Within PBEsol on HSE06 geometries, the complex formed by a C substitutional and an interstitial C atom (C_Si–C_i) in diamond cubic elemental silicon (charge -1, spin 1/2, about C2v symmetry, nucleus: Si with 1 C at 1.89 Å and 3 Si at 2.35 to 2.42 Å, 1.89 Å from the atom with the most spin, mean of 2 alike) is found to have a Voronoi atomic spin population ρ of 0.017 electrons.